{"formula": "GaAl4P4As", "sg": "Cm", "xc": "r2SCAN+D4", "remark": "doubtful: it includes the strain energy of another functional's geometry", "energy of formation [eV per atom]": -0.66}
{"formula": "triclinic RbS₂Sb(010)", "sg": "P1̄", "case": "slab thickness = 9.2 Å", "xc": "DFT (PBEsol)", "ionization potential [eV]": 4.95}
{"formula": "BaCaZn", "case": "(100) film, about 14 Å thick (on the ordered crystal's own axes), with Cd for the outermost Ca", "xc": "DFT-LDA", "work function [eV]": 1.82}
{"formula": "hexagonal Cu₃Pt(0001)", "sg": "P6₃/mmc", "case": "slab thickness = 4.2 Å", "xc": "HSE06 hybrid DFT", "remark": "doubtful: it includes the strain energy of another functional's geometry", "surface energy [J/m²]": 1.42}
{"formula": "rhombohedral AlCo₃Sc₂", "sg": "R3̄m", "case": "neutral Co on the Al site (Co_Al), vs. pure elements, 24 atoms/cell", "xc": "HSE06 hybrid DFT", "remark": "doubtful: it includes the strain energy of another functional's geometry", "defect formation energy [eV]": -5.89}
{"formula": "orthorhombic Ga₂SeTe", "sg": "Pnma", "case": "freestanding sheet, 2L", "xc": "rVV10", "hole mass (harmonic mean over directions) [m_e]": 1.396}
{"formula": "hexagonal KLuO₂", "sg": "P6₃/mmc", "case": "neutral interstitial K (Kᵢ), vs. pure elements, 32 atoms/cell", "xc": "SCAN+rVV10", "remark": "doubtful: it includes the strain energy of another functional's geometry", "defect formation energy [eV]": 6.18}
{"formula": "tetragonal Cs₃NbO₈", "sg": "I4̄2m", "case": "neutral F interstitial (Fᵢ), vs. pure elements, 24 atoms/cell", "xc": "r2SCAN meta-GGA", "defect formation energy [eV]": -2.13}
{"formula": "orthorhombic Ni₇Pt₃(110)", "sg": "Pmm2", "case": "slab thickness = 4.2 Å", "xc": "DFT (PBEsol)", "density of states within about 0.2 eV of the Fermi level [states/eV per atom]": 1.845, "spin polarisation near the Fermi level [%]": -69.06, "largest spin moment on one atom [μB]": 0.849}
{"formula": "tetragonal HfMo₄N₄Ti₃", "sg": "I4mm", "xc": "DFT (PBEsol)", "calculated band gap [eV]": 0.00}
{"formula": "tetragonal Co₄Fe₃Si", "sg": "I4/mmm", "case": "neutral vacancy on the Si sublattice (V_Si), vs. pure elements, 32 atoms/cell", "xc": "r2SCAN meta-GGA", "remark": "doubtful", "defect formation energy [eV]": 3.13}
{"formula": "hexagonal CoInNi₂Sb(112̄0)", "sg": "P6̄m2", "case": "slab thickness = 8.2 Å", "xc": "DFT (PBEsol)", "density of states within about 0.2 eV of the Fermi level [states/eV per atom]": 0.898, "spin polarisation near the Fermi level [%]": -22.96, "largest spin moment on one atom [μB]": 0.866}
{"formula": "MnBeTe2", "sg": "Cm", "xc": "revTPSS", "remark": "not the ground state", "net moment [μB per atom]": 1.25}
{"formula": "hexagonal AuC₂GaTi₄(112̄0)", "sg": "P6̄m2", "case": "slab thickness = 6.1 Å", "xc": "DFT (PBEsol)", "work function [eV]": 3.43}
{"formula": "orthorhombic AuCd₂GaO₄", "sg": "Aem2", "xc": "SCAN+rVV10", "remark": "doubtful: it includes the strain energy of another functional's geometry", "energy of formation [eV per atom]": -1.08}
{"formula": "tetragonal CoPTa₄", "sg": "P4/mcc", "xc": "HSE06 hybrid DFT", "calculated band gap [eV]": 0.00}
{"formula": "tetragonal Cu₈Ge(100)", "sg": "I4/mmm", "case": "slab thickness = 11.4 Å", "xc": "DFT-LDA", "remark": "doubtful: it includes the strain energy of another functional's geometry", "surface energy [J/m²]": 1.82}
{"formula": "orthorhombic LaMg₂Y₂(001)", "sg": "Cmcm", "case": "slab thickness = 11.0 Å", "xc": "r2SCAN meta-GGA", "mean distance to the nearest neighbour [Å]": 3.308, "distance between the film's outermost nuclei [Å]": 8.697, "shortest distance between two atoms [Å]": 3.242}
{"formula": "hexagonal GaHf₄N₂Sn(112̄0)", "sg": "P6̄m2", "case": "slab thickness = 8.0 Å", "xc": "HSE12s", "work function [eV]": 3.44}
{"formula": "trigonal Mg₂S₅Se₃Zn₆", "sg": "P3m1", "case": "substitutional Ga on the Zn site (Ga_Zn) (site 3 of 6), 1 out of 18", "xc": "HSE06 hybrid DFT", "remark": "doubtful", "net spin moment of the cell [μB]": 0.500, "largest spin moment on one atom [μB]": 0.169}
{"formula": "scheelite-type YVO4", "sg": "I41/a", "case": "Gd substituting for Y, 1 in 4", "xc": "PBEsol+U", "net spin moment of the cell [μB]": 6.999, "largest spin moment on one atom [μB]": 6.848}
{"formula": "Zr2Pd3NiAl2", "sg": "P3m1", "xc": "r2SCAN+rVV10", "energy of formation [eV per atom]": -0.78}
{"formula": "tetragonal AlPd₆Y", "sg": "P4/mmm", "case": "neutral H interstitial (Hᵢ), vs. pure elements, 32 atoms/cell", "xc": "DFT (PBEsol)", "defect formation energy [eV]": -0.58}
{"formula": "trigonal Al₂Hf₂Ni₃Pd", "sg": "P3m1", "case": "neutral interstitial Pd (Pdᵢ), vs. pure elements, 32 atoms/cell", "xc": "PET-OMat-S (machine-learned potential)", "defect formation energy [eV]": 0.11}
{"formula": "YIrO4", "sg": "P21/c", "case": "S substituting for O (site 1 of 4), 1 in 32", "xc": "MS-PBEl", "remark": "doubtful: it includes the strain energy of another functional's geometry", "substitution energy [eV]": 2.94}
{"formula": "orthorhombic Ge₂Se₃Sn₂Te", "sg": "Amm2", "xc": "HISS", "calculated band gap [eV]": 0.63}
{"formula": "monoclinic Ba₂O₉V₃", "sg": "P2₁", "case": "substitutional Sr on the Ba site (Sr_Ba) (10-fold site), 1 out of 4", "xc": "HSE06 hybrid DFT", "calculated gap between filled and empty levels [eV]": 2.881, "net spin moment of the cell [μB]": 2, "largest spin moment on one atom [μB]": 0.788}
{"formula": "hexagonal Au₆PdSn", "sg": "P6̄m2", "case": "neutral vacancy on the Au sublattice (V_Au) (site 2 of 2), simulation box of 24 atoms", "xc": "r2SCAN+SOC", "density of states within about 0.4 eV of the Fermi level [states/eV per atom]": 0.340}
{"formula": "tetragonal Rh₂SnY(100)", "sg": "I4/mmm", "case": "slab thickness = 8.9 Å", "xc": "DFT (PBEsol)", "calculated band gap [eV]": 0.00}
{"formula": "MnRhTe", "sg": "F-43m", "xc": "DFT (PBEsol)", "density of states within about 0.2 eV of the Fermi level [states/eV per atom]": 0.421, "mean Fermi velocity [10⁵ m/s]": 4.904, "spin polarisation near the Fermi level [%]": 93.91, "shear modulus (Hill average) [GPa]": 27.92, "Young's modulus (Hill average) [GPa]": 78.08, "elastic constant C11 [GPa]": 156.1}
{"formula": "Ba2CoAgN", "sg": "P4/mmm", "xc": "r2SCAN+rVV10", "density of states within about 0.4 eV of the Fermi level [states/eV per atom]": 0.458}
{"formula": "Ta3Mo5", "sg": "I4/mmm", "xc": "SevenNet-0 (machine-learned potential)", "remark": "without LO-TO splitting", "top optical phonon [cm⁻¹]": 164}